## ordered Mg0.5Zn0.5Se (space group Pmc21)
r2SCAN+rVV10 results
hole eff. mass (a direction): 1.1 m_0
effective mass of holes in the c direction: 1.6 m_0
b-axis hole effective mass: 1.7 m_0

## RbMnBr3 (rubidium manganese bromide) (space group P63cm)
r2SCAN+U+rVV10 results
effective hole mass parallel to the ab plane: 5.7 m_0
effective mass of holes in the c direction: 18 m_0

## ferroelectric LN (space group R3c)
DFT-r2SCAN results
effective hole mass parallel to the ab plane: 3.2 m_0
effective mass of holes in the c direction: 5.3 m_0

## MnWN2 (space group Pbcm)
DFT-r2SCAN results
hole eff. mass (a direction): 1.1 m_0
b-axis hole effective mass: 1.6 m_0
effective mass of holes in the c direction: 1.8 m_0

## GeS5Sr2Zr (space group Cmc21)
DFT-r2SCAN results
effective mass of holes in the c direction: 0.55 m_0
hole eff. mass (a direction): 1.3 m_0
b-axis hole effective mass: 1.9 m_0

## CrIrLaO6 (space group P-31c)
r2SCAN+U results
effective hole mass parallel to the ab plane: 1.5 m_0
effective mass of holes in the c direction: 5.6 m_0

## RbIO3 (space group Pmn21)
DFT-r2SCAN results
effective mass of holes in the c direction: 0.62 m_0
hole eff. mass (a direction): 0.93 m_0
b-axis hole effective mass: 1.1 m_0

## C6H11BrO2 (space group P21/c)
r2SCAN+rVV10 results
b-axis hole effective mass: 3.4 m_0
out-of-plane hole effective mass (⊥ ab): 14 m_0

## alpha-copper hypophosphite
r2SCAN+rVV10 results
b-axis hole effective mass: 4.3 m_0
m_h at 2° to [001]: 5.9 m_0
hole eff. mass (2° from bc-plane normal): 33 m_0

## Ba2GaLiS4 (space group P21/m)
r2SCAN+rVV10 results
b-axis hole effective mass: 0.32 m_0
hole eff. mass (3° from bc-plane normal): 2.7 m_0
m_h at 3° to [001]: 6.2 m_0

## AgInO8Se2 (space group C2/m)
DFT-r2SCAN results
b-axis hole effective mass: 3.8 m_0
hole effective mass along a direction 2° from [101]: 4.7 m_0
hole effective mass along a direction 9° from [10−1]: 38 m_0

## C10H5F3N4S (space group P-1)
r2SCAN+rVV10 results
hole effective mass along a direction 21° from [011]: 2.1 m_0
hole effective mass along a direction 9° from [1−11]: 5.2 m_0
hole effective mass along a direction 21° from [10−1]: 9.2 m_0

## ordered Sr0.5Ca0.5TiO3 (space group Cmcm)
DFT-r2SCAN results
effective mass of holes in the c direction: 1.3 m_0
b-axis hole effective mass: 1.4 m_0
hole eff. mass (a direction): 22 m_0

## AgInSSe (space group Cc)
r2SCAN+rVV10 results
effective mass of holes at 24° to the ab-plane normal: 0.35 m_0
valence-band hole effective mass at an angle of 24° to a: 0.99 m_0
b-axis hole effective mass: 1.0 m_0

## O8P2SnSrZn (space group P-1)
DFT-r2SCAN results
hole eff. mass (a direction): 1.3 m_0
effective hole mass along a direction 7 degrees from the crystallographic b axis: 44 m_0

## YOF (yttrium oxyfluoride) (space group Pnma)
DFT-r2SCAN results
b-axis hole effective mass: 1.6 m_0
effective mass of holes in the c direction: 1.6 m_0

## C12H14BrNO2 (space group P21)
r2SCAN+rVV10 results
b-axis hole effective mass: 6.4 m_0
hole eff. mass (a direction): 14 m_0

## alpha-Sm2S3 (space group Pnma)
DFT-r2SCAN results
hole eff. mass (a direction): 0.67 m_0
effective mass of holes in the c direction: 0.83 m_0
b-axis hole effective mass: 1.2 m_0

## Mg3Sn(CO3)4 (space group R32)
DFT-r2SCAN results
effective hole mass parallel to the ab plane: 6.1 m_0
effective mass of holes in the c direction: 5.5 m_0

## Tl2MnF5·H2O (space group Cmcm)
r2SCAN+U+rVV10 results
effective mass of holes in the c direction: 0.97 m_0

## CaC2O4·H2O (space group P21/c)
r2SCAN+rVV10 results
b-axis hole effective mass: 2.7 m_0
valence-band hole effective mass at an angle of 18° to a: 9.6 m_0
effective mass of holes at 18° to the ab-plane normal: 30 m_0

## Ag2Sc2TiS6 (space group P-31m)
DFT-r2SCAN results
effective hole mass parallel to the ab plane: 0.37 m_0
effective mass of holes in the c direction: 0.65 m_0

## ZrWMoO8 (zirconium tungsten molybdate) (space group R3)
DFT-r2SCAN results
effective hole mass parallel to the ab plane: 10 m_0
effective mass of holes in the c direction: 8.1 m_0

## MgNa2NpSe4 (space group P2/m)
DFT-r2SCAN results
b-axis hole effective mass: 0.61 m_0
m_h at 3° to [001]: 11 m_0